Computed values

SiOCH-like methylated a-SiO<sub>2</sub> (2.8 Si-CH<sub>3</sub>/nm², 1.4 OH/nm²) after MoF<sub>6</sub> has reacted with surface O-H to give surface O-MoF<sub>5</sub> and release HF, H2 adsorbed, 1.45 nm² cell / transition-state theory on optB88-vdW//r2SCAN+rVV10 (remark: not checked against measurements; one patch of a glass that a learned potential made; the slab may have a lower form) / activation energy of non-dissociative desorption at 250 °C (Arrhenius) 0.06 eV / 150 °C rate constant for desorption as the intact molecule, as log10(k/s⁻¹) 11.7 / 250 °C rate constant for desorption as the intact molecule, as log10(k/s⁻¹) 11.8 / 350 °C rate constant for desorption as the intact molecule, as log10(k/s⁻¹) 11.9 / 450 °C rate constant for desorption as the intact molecule, as log10(k/s⁻¹) 11.9